Calculated properties

compound; symmetry; system; method; remark; result
free-standing (100) slab of polar orthorhombic (Pca21) ZrO2 with 6 cation layers; -; polar axis ∥ c, 1 (3 O → 2 N)/26 Å² per face; HSE06 on r2SCAN+rVV10 geometries; "not checked against measurements; the k-mesh can miss a band edge"; mean electron affinity χ of the two faces, referenced to the bulk conduction band minimum 3.25 eV
H interstitial in amorphous In-W-Zn-O (In:W:Zn = 3:1:2); -; EF at the CBM, referenced to ½H2; DFT (r2SCAN); "a learned potential made the glass; the activation energy is too high, to judge by measurements on In-Ga-Zn oxides"; standard deviation over samples of the lowest formation energy plus long-range migration barrier, charge +1 0.05 eV
4H-SiC; P63mc; Os on Si's site, 4H polytype, charge +2, spin 1, on the quasi-cubic site of Si, about C3v symmetry, nucleus: Os with 4 C at 1.94 Å, part of the defect and with the most spin; PBEsol on HSE06 geometries; "transition-metal guests' couplings missed their lab check; much of the isotropic part may be the PAW potential's error; the PAW potential made test molecules' isotropic parts too large; the orbital term is left out, and may be large; the isotropic part lacks core polarization"; ¹⁸⁹Os isotropic hyperfine coupling constant -105 MHz
porous organosilicate glass (SiCOH) with two methyl groups to three Si (modelled as Si27C18O45H54); -; reaction Si-O + H2S → Si-SH + H-O of one molecule with one Si-O bond, mean over 3 typical bonds; r2SCAN+rVV10; "barely checked against measurements; the glass is a bond-switching model; probably about 0.2 eV too low, to judge by coupled cluster on molecules"; "E(TS) − E(free molecule) − E(empty glass) 1.85 eV; E_act with respect to the molecule's most favorable state next to the bond 2.20 eV"
orthorhombic (Pca2_1) Hf0.5Zr0.5O2(111) ferroelectric capacitor with Ru(0001) electrodes at zero bias; -; 6 cation planes thick, ordered alloy, hcp Ru strained to fit the film, abrupt single-domain model, polarization relative to cubic fluorite, W replacing the metal in the top electrode's first plane, P pointing away from the top interface; r2SCAN+rVV10; not checked against measurements; Pz(film center)/Pz(bulk) 115 %
zinc-blende GaAs; F-43m; W_i, spin state with total moment 3 μB for defect charge +3 and 2 μB for defect charge +2; DD-r2SCAN + one-dimensional multiphonon theory with HSE06 coupling; "depends on where the coupling is taken; such values missed their lab check badly, and real capture can be far faster"; direct nonradiative multiphonon hole capture cross section at room temperature, initial charge state +2 2e-18 cm²
V at the Σ11 symmetric tilt grain boundary of bcc Mo with boundary plane (332) and tilt axis [1-10]; -; 0.93 nm² per solute atom; DFT (r2SCAN); not checked against measurements; E_seg^FS (substitutional site in bulk Mo → most stable site on either fracture surface, negative = bound) -0.12 eV
pristine anatase TiO2(101); -; "top Ti atom (originally bonded to 5 O) carrying 2 dmae (the surface has 2 H on its O atoms; dmae = 2-dimethylaminoethoxide), in-plane supercell area: 1.55 nm2"; r2SCAN+rVV10; crowded by its periodic images; "Bader net atomic charge (NAC) of Ti 2.36 e; total Bader charge of the ligands -0.92 e; displacement of the Ti atom toward the vacuum 0.34 Å; shortest Ti–surface bond length 1.96 Å; number of bonds still linking the Ti atom to the surface 4"
rocksalt MgO/ZnO (111) superlattice; -; R-3m symmetry, 2/2 cation layers per period, zero-stress geometry, a ≤ b ≤ c in pseudocubic notation, single-domain state at constant strain and 0 K; DFT-PBEsol; "not checked against measurements; r2SCAN+rVV10 misses the rise in permittivity seen in real (Be,Mg)O films"; "out-of-plane dielectric constant between fields of ±1 MV/cm 14.7; out-of-plane polarisation induced by a field of 1 MV/cm 1.21 μC cm⁻²; energy storage density at 1 MV/cm perpendicular to the layers 0.60 J/cm³"
cubic Y2O3; Ia-3; Al_Y-O_i, charge +1, spin 1/2, on the Y site with 6 O at a mean 2.28 Å, about C1 symmetry, nucleus: O with 3 Y at 2.25 to 2.34 Å and 1 O at 2.52 Å, with the most spin; hybrid DFT (HSE06); this charge is never the stable one; "smallest-magnitude principal value of the ¹⁷O hyperfine tensor 73.5 MHz; intermediate-magnitude principal value of the ¹⁷O hyperfine tensor 74.7 MHz; principal component of A(¹⁷O) with the largest absolute value -278 MHz; core-polarization contribution to the ¹⁷O isotropic hyperfine coupling constant 100 MHz"
antiparallel bilayer of GaSe-type AlSe on PtSe2 in AbC BaaB stacking; -; atomic planes listed from the bottom, A/B/C for anions, layers strained to share one in-plane unit cell; HSE06 on r2SCAN+rVV10 geometries; not checked against measurements; "valence-band maximum (VBM) energy referenced to the upper vacuum level, at a fraction 0.24 of the path from Γ to K -5.883 eV; layer-projected weight of the valence band maximum (VBM) on layer 1 from the bottom 64 %; layer-projected weight of the valence band maximum (VBM) on layer 2 from the bottom 36 %; CB minimum w.r.t. the vacuum above the top surface (k at 0.44 of Γ→M) -4.057 eV; CBM weight on layer 1 from the bottom 97 %; CBM weight on layer 2 from the bottom 3 %"
the reaction Zr(CH3)2Cp2(g) + 37/6 SiH2Cl2(g) → ZrSi2(s) + CpH(g) + 25/6 SiCl2(g) + 7/2 C2H4(g) + 13/6 H2(g) + 4 HCl(g); -; -; optB88-vdW//rev-vdW-DF2; this method missed its lab check, putting depositions too far uphill; "ΔE_elec of reaction 10.34 eV; reaction free energy at 200 °C with each gas at 1 bar 4.90 eV; reaction free energy at 300 °C with each gas at 1 bar 3.82 eV; reaction free energy at 400 °C with each gas at 1 bar 2.74 eV"
hydroxylated hexagonal La2O3(0001) surface at a coverage of 10.0 OH nm⁻²; -; "Cl atom (in AlClHO; bonded to Al; accepting an H bond from O) of the adsorbed product of the step O-AlCl2* + H2O → O-AlCl(OH)* + HCl (earlier: AlCl3 monomer binds at O-H and loses Cl as HCl), at a coverage of 0.83/nm²"; r2SCAN ΔSCF on r2SCAN+rVV10 geometries; "not checked against measurements; one of several forms of this termination; the surface is metastable, as it has a lower form; the product may have lower forms"; initial-state contribution to the chlorine 2p3/2 chemical shift from chlorine bonded to aluminum in AlCl3 vapour -2.29 eV
Al3Nb; I4/mmm; D0₂₂, ideal tension in [001], relaxed transverse and shear stresses; DFT (r2SCAN); -; "E_strain at tensile strain ε = 1% 1.4 meV/atom; E_strain at tensile strain ε = 2.5% 8.3 meV/atom; E_strain at tensile strain ε = 5% 31.8 meV/atom; E_strain at tensile strain ε = 7.5% 68.8 meV/atom; E_strain at tensile strain ε = 10% 117.1 meV/atom; E_strain at tensile strain ε = 12.5% 175.0 meV/atom"
elementary step RuF5* + AlCl2* → RuF4* + AlCl2F* on Al/Ru-terminated RuAl(110); -; -; harmonic transition-state theory on optB88-vdW//rev-vdW-DF2; the same calculation in rev-vdW-DF2 missed its lab check on barriers; "log10 k_fwd (s⁻¹ per site, unit coverages) at 200 °C 7.6; log10 k_fwd (s⁻¹ per site, unit coverages) at 300 °C 8.3; log10 k_fwd (s⁻¹ per site, unit coverages) at 400 °C 8.9; log10 kb (s⁻¹ per site, unit coverages) at 300 °C -6.6"
alpha-BeO; -; P_Be, +1 charge state, 1 × 10²⁰ defects per cm³, excluding phonon scattering by free carriers; PBEsol (partly with r2SCAN force constants) + T-matrix and Boltzmann transport; "the same calculation in r2SCAN missed its lab check on dopants that give free carriers; the defect's scattering is probably a little low; from a small supercell, whose images affect the defect strongly; rough, as an atom is too loosely held to be harmonic"; "mean phonon relaxation rate due to defect scattering at 3 THz 32 ns⁻¹; mean phonon relaxation rate due to defect scattering at 4 THz 230 ns⁻¹; mean phonon relaxation rate due to defect scattering at 6 THz 70 ns⁻¹; mean phonon relaxation rate due to defect scattering at 8 THz 110 ns⁻¹; mean phonon relaxation rate due to defect scattering at 12 THz 150 ns⁻¹; mean phonon relaxation rate due to defect scattering at 16 THz 170 ns⁻¹"
In-Ga-Zn oxide (amorphous, 1:4:1 metal atomic ratio); -; "O atom (of a hydroxyl; neighbours Ga at 1.93 Å (which has 5 O), In at 2.30 Å (6 O); H at 0.967 Å; 0.97 Å from the defect) at interstitial H (charge +1; as a hydroxyl; nearest metals Ga at 2.4 Å, In at 2.8 Å, Ga at 2.8 Å, Ga at 3.0 Å and In at 3.1 Å), convolved with a 1 eV broadening function, energies calibrated on the observed peak of ZnO"; LAK with a full core hole on r2SCAN geometries; "such values missed their lab check; a learned potential made the glass"; "O K-edge absorption threshold (taken at a cross-section of 0.25 Mb) 533.41 eV; absorption-weighted mean photon energy ⟨E⟩ at the O K edge from 528 to 548 eV 539.11 eV; X-ray absorption peak energy Ep (O K edge, 1st of 3 peaks) 535.1 eV; energy position of oxygen K-edge XANES peak 2 of 3 538.7 eV; O K-edge absorption peak energy (3rd of 3 peaks) 546.2 eV"
gaseous Hf(OMe)3(py); -; name: trimethoxo(pyridine)hafnium; ωB97M-V//ωB97X-D3(BJ); not checked against measurements; AEA (anion rearranges) 0.89 eV
WC; P-6m2; vacancy-mediated migration of zinc, C-substitutional, in a pair with V_C, rich limits at Δμi = 0 or zero vacancy formation energy, whichever is reached first, without other compounds; DFT (r2SCAN); "this method missed its lab check; diffusion in real samples may be far faster"; "Q with thermal equilibrium vacancies (W-rich limit) 4.86 eV; Q with thermal equilibrium vacancies (C-rich limit) 5.32 eV"
Al2O3(0001) (α phase, bare surface); -; band of the symmetric Si-C stretch of CH3 bonded to Si (one mode per cell) at the reacting site after the step SiMe2(NMe2)2 → SiMe2(NMe2)* + NMe2*, slab model with a cell area of 1.4 nm²; DFT-PBEsol; "such values missed their lab check in r2SCAN+rVV10; other bonds also changed, which the equation doesn't show; the product may have lower forms"; harmonic vibrational frequency 691 1/cm
amorphous indium-gallium oxide (1:1 In:Ga); -; "O atom (bonded to 3 In and 1 Ga; 2.06 Å from the defect) at an O vacancy holding one H (charge -1; as H on metal; the missing O was bonded to 2 In and 2 Ga; nearest metals Ga at 1.9 Å, In at 2.1 Å, In at 2.2 Å, Ga at 2.3 Å and Ga at 3.6 Å)"; HSE06 on r2SCAN geometries; "such values missed their lab check; a learned potential made the glass; metals trap two of the electrons, and in HSE06 such forms are almost never as stable as charge +1; the sign means little, as η is near 1"; nuclear quadrupole coupling constant C_Q of ¹⁷O -2.71 MHz
otherwise clean InAs(001)-β2(2×4); -; "reaction C2H5* → H* + C2H4(g) (β-hydride elimination; the group's β H atom goes to a surface As atom that is bonded to its site) at a threefold atom at the trench's edge and the dimer atom that it bears (In-C2H5 and bare As), 2.96 nm² cell"; HSE06-D3(BJ)//r2SCAN+rVV10; not checked against measurements; "reaction energy to the separated products 1.22 eV; energy change of reaction up to the adsorbed products 0.90 eV; ΔE_des of the gaseous product 0.32 eV"
[Ce(C5H7O2)(OH)(H2O)6]2+ in water; -; "tricapped trigonal prismatic, singlet, ligand bound by 2 carbonyl O; ligand, in any protonation state: acetylacetonate"; ωB97M-V/SMD//B3LYP-D4 with no outer waters; -; "HOMO level -9.178 eV; LUMO energy (may be a diffuse state) -1.834 eV; implicit solvation energy -821.3 kJ mol⁻¹; electric dipole moment with respect to the center of mass 7.07 D"
perovskite SrTiO3 with 6 Ba for Sr and 6 Zr for Ti in 8 formula units; -; one quasi-random cell, stress-free, space group Cm, pseudocubic axes a ≤ b ≤ c; DFT-PBEsol; "not checked against measurements; the cell is polar, so this may be a frozen ferroelectric's response; omits the quantum motion that keeps real SrTiO3 non-polar; includes local shifts around the defects"; polarization P from ionic displacements and formal charges 8.6 μC cm⁻²
AlN(10-10), with one OH on each top Al and one H on each top N; -; "W atom (in F5W; bonded to 5 F, and to O of the surface) of the adsorbed product of the step O-H* + WF6 → O-WF5* + HF, coverage 1.08 per nm²"; r2SCAN ΔSCF on r2SCAN+rVV10 geometries; "not checked against measurements; the surface is metastable, as it has a lower form; the product may have lower forms; less sure for a transition metal in a compound"; initial-state component of the W 4f7/2 binding energy shift with respect to W coordinated by 6 F atoms in gaseous WF6 -1.47 eV
a single W adatom on two layers of pseudomorphic Pt on Ir(111); -; -; transition-state theory on PBEsol with r2SCAN+rVV10's prefactor; "not checked against measurements; the added element's arrangement is assumed; the prefactor is assumed, and may be tenfold off"; "rate per path of the adatom exchange mechanism with a surface-layer atom at 25 °C 1.3e-05 s⁻¹; rate per path of the adatom exchange mechanism with a surface-layer atom at 100 °C 0.042 s⁻¹; rate per path of the adatom exchange mechanism with a surface-layer atom at 250 °C 430 s⁻¹; rate per path of the adatom exchange mechanism with a surface-layer atom at 400 °C 73000 s⁻¹"
clean Co(0001) single-crystal surface; -; ordered monolayer of the alcohol C10H5F17O (R-OH → RO* + ½ H2, R = 1H,1H,2H,2H-perfluorodecyl), 3.81 molecules/nm², 2 per cell; rev-vdW-DF2; "this kind of calculation missed its lab check; such tilts were far too large"; tail tilt ⟨θ⟩ from the surface normal 27 degrees
Si dangling bond (backed by two O and one Si) with added NH2 near the interface of SiO2 on Si(001) (model 2); -; 0.9 Å into the a-SiO2 from interface 1; DFT (r2SCAN); "one site in one model; shallow levels aren't counted; a lower structure may be missing; its depth differs with its charge"; Fermi-level-independent charge state within the band gap of Si 0.00 e
amorphous indium-zinc oxide (1:5 In:Zn); -; "H atom (neighbours Zn at 1.70 Å (which has 3 O), In at 2.08 Å (5 O); nearest O at 2.86 and 2.87 Å) at an O vacancy holding one H (charge -1; as H on metal; the missing O was bonded to 2 In and 2 Zn; nearest metals Zn at 1.8 Å, In at 2.3 Å, In at 2.4 Å, Zn at 2.7 Å and Zn at 3.6 Å)"; HSE06 on r2SCAN geometries; "such values missed their lab check, which had only other elements; a learned potential made the glass; it may ionize in a larger cell; metals trap two of the electrons, and in HSE06 such forms are almost never as stable as charge +1"; "C_Q (e²qQ/h) of ²H 0.054 MHz; quadrupolar asymmetry 0.17"
orthorhombic (Pca2_1) ZrO2(001) ferroelectric capacitor with Mo(110) electrodes at zero bias; -; 8 cation planes, bcc Mo electrodes strained to the film, abrupt interfaces, single domain, P relative to cubic fluorite, top interface with 1/2 O removed and 1/2 F added per outermost cation, P pointing toward the top interface; r2SCAN+rVV10; the same calculation in HSE06 missed its lab check; "electron barrier Φe at the interface with negative bound polarization charge 1.46 eV; n-type Schottky barrier with polarisation pointing towards the interface 1.63 eV; p-type Schottky barrier with polarisation pointing away from the interface 2.94 eV; Schottky barrier for holes ΦBp (P toward the contact) 2.78 eV"
the reactant complex of the gas-phase abstraction Pt(MeCp)(CH3)3 + CF3 → Pt(MeCp)(CH2)(CH3)2 + CHF3; -; doublet; ωB97X-D3(BJ); -; "distance between the C and H atoms whose bond is broken in the reaction 1.10 Å; Mayer bond order of the C–H bond broken in the reaction 0.95; C-H bond distance (bond that forms during the reaction) 2.81 Å; Mayer bond order of the C–H bond formed in the reaction 0.00"
ZrB2; P6/mmm; vacancy-mediated migration of bismuth, Zr-substitutional, in a pair with V_Zr, rich limits at Δμi = 0 or zero vacancy formation energy, whichever is reached first, without other compounds; DFT (r2SCAN); "this method missed its lab check; may not be converged with the cell's size; an upper bound; diffusion in real samples may be far faster"; "Q with thermal equilibrium vacancies (Zr-rich limit) 9.97 eV; Q with thermal equilibrium vacancies (B-rich limit) 6.77 eV"